DFT results

Compound	System	Functional	Remark	Reaction energy per molecule relative to the uncoated surface and gas-phase molecules (negative = favorable) [eV]	Work function of the bare surface [eV]
bare Ta(110) surface	ordered monolayer of the alkyne C8H6 (R-C≡CH → RCC* + ½ H2, R = phenyl), 5.21 × 10¹⁴ molecules/cm², 2 per cell	BEEF-vdW on rev-vdW-DF2 geometries	not checked against measurements	-3.17	5.01